Crystal  System  Method  Remark  Cell length along the metal-oxygen chain axis [Å]  Cell length along the halogen-bridged axis [Å]
two-dimensional NbOF$_{2}$ monolayer with the NbOI$_{2}$-type lattice  polar initial guess, then relaxed  LDA  not checked against measurements; it has no polar well; another form is lower than the polar one  3.806  5.869